First-principles data

Task: estimate the rev-vdW-DF2 result for a 5-layer stack of WSe2 in AbA BcB CbC BaB AcA stacking (sites lettered from the bottom, anions in capitals) (remark: not checked against measurements).
Answer: lattice constant (fixed at the monolayer value) 3.299 Å, interlayer E$_{bind}$ (per interface) 22.63 meV Å⁻², electrostatic potential jump from the vacuum below to the vacuum above -159.8 mV and out-of-plane 2D polarisation (positive upwards) -1.415 pC/m

Task: estimate the r²SCAN+rVV10 result for an antiparallel SnS$_{2}$ homobilayer switching from AbC AcB to AbC BaC stacking by interlayer sliding (under a vertical pressure of 4 GPa, sites lettered from the bottom, anions in capitals) (remark: not checked against measurements).
Answer: lattice constant (fixed at the monolayer value) 3.655 Å, change in the vacuum-to-vacuum electric potential difference, top minus bottom -82.8 mV, switchable 2D polarization (half the absolute change in out-of-plane dipole moment per unit area) 0.367 pC/m, potential energy barrier for sliding one layer over the other 51.47 meV per unit cell, sliding energy barrier per unit area 4.448 meV Å⁻² and max. interlayer shear stress 1054 MPa

Task: estimate the LDA result for a 3-layer stack of BN in Ab Ca Ac stacking (sites lettered from the bottom, anions in capitals) (remark: not checked against measurements).
Answer: lattice constant (fixed at the monolayer value) 2.489 Å, electrostatic potential jump from the vacuum below to the vacuum above -151.3 mV and out-of-plane 2D polarisation (positive upwards) -1.340 pC/m

Q: What does rev-vdW-DF2 give for a parallel bilayer of WS2 sliding from AbA BcB to AbA CaC stacking (under a vertical pressure of 0.5 GPa, sites lettered from the bottom, anions in capitals) (remark: not checked against measurements)?
A: The lattice constant (fixed at the monolayer value) is 3.170 Å, the change in the vacuum-to-vacuum electric potential difference, top minus bottom is 138.8 mV, the switchable 2D polarization (half the absolute change in out-of-plane dipole moment per unit area) is 0.614 pC/m, the 2D elastic coefficient C11 for an individual layer is 150.3 N/m and the 2D elastic coefficient C12 for an individual layer is 31.2 N/m.

Q: What does LDA give for a bilayer of WSSe (Se-W-S from the bottom) on MoSSe (Se-Mo-S from the bottom) sliding from AbA BaB to AbA CbC stacking (sites lettered from the bottom, anions in capitals, strained to a common lattice) (remark: not checked against measurements)?
A: The lattice constant is 3.186 Å, the change in the vacuum-to-vacuum electric potential difference, top minus bottom is 15.2 mV, the switchable 2D polarization (half the absolute change in out-of-plane dipole moment per unit area) is 0.068 pC/m, the interlayer slip barrier from AbA BaB stacking is 34.90 meV per unit cell, the area-normalized sliding barrier from the AbA BaB state is 3.969 meV Å⁻² and the energy barrier for sliding out of the AbA CbC configuration is 3.01 meV per unit cell.

Q: What does LDA give for a 5-layer stack of MoS2 in AbA BcB CaC AbA CaC stacking (sites lettered from the bottom, anions in capitals) (remark: not checked against measurements)?
A: The lattice constant (fixed at the monolayer value) is 3.120 Å, the electrostatic potential jump from the vacuum below to the vacuum above is -165.0 mV and the out-of-plane 2D polarisation (positive upwards) is -1.461 pC/m.

Task: estimate the r²SCAN+rVV10 result for a parallel bilayer of HfSe2 on GaSe sliding from AbbA BcA to AbbA CaB stacking (sites lettered from the bottom, anions in capitals, strained to a common lattice) (remark: not checked against measurements).
Answer: lattice constant 3.750 Å, equi-biaxial in-plane strain ε$_{∥}$ in GaSe -0.03 %, equi-biaxial in-plane strain ε$_{∥}$ in HfSe$_{2}$ 0.04 %, change in the vacuum-to-vacuum electric potential difference, top minus bottom 79.5 mV, switchable 2D polarization (half the absolute change in out-of-plane dipole moment per unit area) 0.352 pC/m and interlayer binding energy (in AbbA BcA stacking) 16.20 meV/Å²

Task: estimate the LDA result for a 3-layer stack of WSi2N4 in AbBcBbA BcCaCcB CbBaBbC stacking (sites lettered from the bottom, anions in capitals) (remark: not checked against measurements).
Answer: lattice constant (fixed at the monolayer value) 2.885 Å, electrostatic potential jump from the vacuum below to the vacuum above 139.7 mV and out-of-plane 2D polarisation (positive upwards) 1.237 pC/m

Q: What does optB86b-vdW give for a parallel bilayer of InSe sliding from AbbA BccB to AbbA CaaC stacking (at +2% biaxial strain, sites lettered from the bottom, anions in capitals) (remark: not checked against measurements)?
A: The fixed lattice constant (a = (1 + ε)a$_{monolayer}$ at the applied strain ε) is 4.102 Å, the change in the vacuum-to-vacuum electric potential difference, top minus bottom is -4.7 mV, the switchable 2D polarization (half the absolute change in out-of-plane dipole moment per unit area) is 0.021 pC/m, the 2D elastic coefficient C11 for an individual layer is 46.5 N/m and the 2D elastic coefficient C12 for an individual layer is 11.0 N/m.

Task: estimate the r²SCAN+rVV10 result for a sliding α-In$_{2}$Se$_{3}$ vdW bilayer (inner cation planes fourfold coordinated, initial stacking AcBbA BcCaB, final stacking AcBbA CaAbC) (at -1% biaxial strain, sites lettered from the bottom, anions in capitals) (remark: not checked against measurements; a layer's own planes slip at some shifts, so it may keep its form only by symmetry).
Answer: fixed lattice constant (a = (1 + ε)a$_{monolayer}$ at the applied strain ε) 3.987 Å, change in the vacuum-to-vacuum electric potential difference, top minus bottom 7.2 mV, switchable 2D polarization (half the absolute change in out-of-plane dipole moment per unit area) 0.032 pC/m, interlayer adhesion energy 15.17 meV Å⁻² and max. interlayer shear stress 297 MPa

Q: What does rev-vdW-DF2 give for a bilayer of H-MoSTe (Te-Mo-S from the bottom) on WSe2 sliding from AbA BaB to AbA CbC stacking (sites lettered from the bottom, anions in capitals, strained to a common lattice) (remark: not checked against measurements)?
A: The lattice constant is 3.319 Å, the change in the vacuum-to-vacuum electric potential difference, top minus bottom is 30.3 mV and the switchable 2D polarization (half the absolute change in out-of-plane dipole moment per unit area) is 0.134 pC/m.

Task: estimate the r²SCAN+rVV10 result for a 4-layer stack of H-MoTe2 in AbA BcB CaC BcB stacking (sites lettered from the bottom, anions in capitals).
Answer: lattice constant (fixed at the monolayer value) 3.536 Å

Q: What does LDA give for a MoS$_{2}$(bottom)/MoS$_{2}$(middle)/WS$_{2}$(top) trilayer in AbA BaB AcA registry (sites lettered from the bottom, anions in capitals, strained to a common lattice) (remark: not checked against measurements)?
A: The lattice constant is 3.124 Å, the electrostatic potential jump from the vacuum below to the vacuum above is -39.3 mV and the out-of-plane 2D polarisation (positive upwards) is -0.348 pC/m.

Q: What does PBEsol give for a CuInP2S6-type monolayer of CuInP2Se6 (relaxed from a polar start, dipole pointing up) (remark: not checked against measurements)?
A: The lattice constant is 6.366 Å, the thickness from atomic positions (z$_{max}$ − z$_{min}$) is 3.48 Å, the out-of-plane 2D polarisation (positive upwards) is 2.800 pC/m and the electrostatic potential difference (top vacuum minus bottom vacuum) is 0.316 V.

Q: What does r²SCAN+rVV10 give for a bilayer of MoSSe (Se-Mo-S from the bottom) on MoSe2 sliding from AbA BaB to AbA CbC stacking (sites lettered from the bottom, anions in capitals, strained to a common lattice) (remark: not checked against measurements)?
A: The lattice constant is 3.267 Å, the equi-biaxial in-plane strain ε$_{∥}$ in MoSe$_{2}$ is -1.06 %, the biaxial strain of the MoSSe (Se-Mo-S from the bottom) layer is 0.98 %, the magnitude of the electrostatic potential step across a lone MoSSe layer on this lattice is 0.733 V, the change in the vacuum-to-vacuum electric potential difference, top minus bottom is 7.3 mV and the switchable 2D polarization (half the absolute change in out-of-plane dipole moment per unit area) is 0.032 pC/m.

Task: estimate the optB86b-vdW result for monolayer SnSe$_{2}$ on monolayer GaSe in parallel alignment, on sliding from AbbA BcA to AbbA CaB registry (sites lettered from the bottom, anions in capitals, strained to a common lattice) (remark: not checked against measurements).
Answer: lattice constant 3.800 Å, change in the vacuum-to-vacuum electric potential difference, top minus bottom 76.2 mV and switchable 2D polarization (half the absolute change in out-of-plane dipole moment per unit area) 0.337 pC/m

Task: estimate the optB86b-vdW result for a parallel-aligned MoSe$_{2}$ bilayer undergoing in-plane interlayer translation from AbA BcB to AbA CaC registry (under a vertical pressure of 8 GPa, sites lettered from the bottom, anions in capitals) (remark: not checked against measurements).
Answer: lattice constant (fixed at the monolayer value) 3.291 Å, change in the vacuum-to-vacuum electric potential difference, top minus bottom 247.3 mV, switchable 2D polarization (half the absolute change in out-of-plane dipole moment per unit area) 1.095 pC/m, 2D elastic coefficient C11 for an individual layer 116.4 N/m and 2D elastic coefficient C12 for an individual layer 25.3 N/m

Task: estimate the optB86b-vdW result for a bilayer of α-In2Se3-type In2S3 (fourfold side down) on α-In2Se3-type In2S3 (fourfold side up) sliding from AcBbA BcCaB to AcBbA CaAbC stacking (sites lettered from the bottom, anions in capitals) (remark: not checked against measurements; a layer's own planes slip at some shifts, so it may keep its form only by symmetry).
Answer: lattice constant (fixed at the monolayer value) 3.882 Å, change in the vacuum-to-vacuum electric potential difference, top minus bottom -21.8 mV and switchable 2D polarization (half the absolute change in out-of-plane dipole moment per unit area) 0.097 pC/m

Q: What does rev-vdW-DF2 give for an antiparallel PtS$_{2}$ homobilayer switching from AbC AcB to AbC BaC stacking by interlayer sliding (under a vertical pressure of 4 GPa, sites lettered from the bottom, anions in capitals) (remark: not checked against measurements)?
A: The lattice constant (fixed at the monolayer value) is 3.547 Å, the change in the vacuum-to-vacuum electric potential difference, top minus bottom is -313.3 mV, the switchable 2D polarization (half the absolute change in out-of-plane dipole moment per unit area) is 1.387 pC/m, the 2D elastic coefficient C11 for an individual layer is 86.3 N/m and the 2D elastic coefficient C12 for an individual layer is 23.8 N/m.

Q: What does optB86b-vdW give for a bilayer of WSSe (S-W-Se from the bottom) on WSe2 sliding from AbA BaB to AbA CbC stacking (sites lettered from the bottom, anions in capitals, strained to a common lattice) (remark: not checked against measurements)?
A: The lattice constant is 3.262 Å, the change in the vacuum-to-vacuum electric potential difference, top minus bottom is -13.0 mV and the switchable 2D polarization (half the absolute change in out-of-plane dipole moment per unit area) is 0.058 pC/m.

Q: What does LDA give for monolayer ZrS$_{2}$ on monolayer GaSe in parallel alignment, on sliding from AbbA BcA to AbbA CaB registry (sites lettered from the bottom, anions in capitals, strained to a common lattice) (remark: not checked against measurements)?
A: The lattice constant is 3.658 Å, the change in the vacuum-to-vacuum electric potential difference, top minus bottom is 95.5 mV, the switchable 2D polarization (half the absolute change in out-of-plane dipole moment per unit area) is 0.423 pC/m, the sliding barrier (out of AbbA BcA stacking) is 25.60 meV per unit cell, the sliding barrier per area (out of AbbA BcA stacking) is 2.210 meV/Å² and the sliding barrier (out of AbbA CaB stacking) is 3.20 meV per unit cell.

Task: estimate the rev-vdW-DF2 result for a stack of WSe2, MoSe2 and WSe2 (bottom to top) in AbA BaB AbA stacking (sites lettered from the bottom, anions in capitals, strained to a common lattice) (remark: not checked against measurements).
Answer: lattice constant 3.297 Å, interlayer E$_{bind}$ (per interface) 23.05 meV Å⁻², electrostatic potential jump from the vacuum below to the vacuum above 0.0 mV and out-of-plane 2D polarisation (positive upwards) 0.000 pC/m

Task: estimate the LDA result for an antiparallel HfS$_{2}$ homobilayer switching from AbC AcB to AbC BaC stacking by interlayer sliding (under a vertical pressure of 2 GPa, sites lettered from the bottom, anions in capitals) (remark: not checked against measurements).
Answer: lattice constant (fixed at the monolayer value) 3.564 Å, change in the vacuum-to-vacuum electric potential difference, top minus bottom -144.4 mV, switchable 2D polarization (half the absolute change in out-of-plane dipole moment per unit area) 0.639 pC/m, potential energy barrier for sliding one layer over the other 21.17 meV per unit cell, sliding energy barrier per unit area 1.924 meV Å⁻² and max. interlayer shear stress 471 MPa

Task: estimate the rev-vdW-DF2 result for a stack of α-In2Se3-type Ga2Se3 (fourfold side up), α-In2Se3-type Ga2Se3 (fourfold side down) and α-In2Se3-type Ga2Se3 (fourfold side down) (bottom to top) in AcBbA BaAcB AbBcA stacking (sites lettered from the bottom, anions in capitals) (remark: not checked against measurements).
Answer: lattice constant (fixed at the monolayer value) 3.808 Å